DFT results

At the r2SCAN level, an O atom (bonded to 1 Ga and 2 Zn at 1.81 to 1.93 Å) in glassy InGaZnO₄ (pristine, quenched model 1) (remark: such values missed their lab check; a learned potential made the glass; the sign means little, as η is near 1) shows a ¹⁷O C_Q of 3.90 MHz and an electric-field-gradient (EFG) asymmetry η of 0.90.